DFT results

crystal & space group & functional & K/μ & v$_{l}$ [km/s] & shear wave velocity [km/s] & average sound speed v$_{avg}$ [km/s] & Debye temperature (Θ$_{D}$) [K] & glass limit of κ$_{lat}$ [W m-1 K-1] \\
\hline
spinel CuInSnS$_{4}$ & Imma & DFT-r2SCAN & 2.21 & 5.09 & 2.71 & 3.02 & 327 & 0.77 \\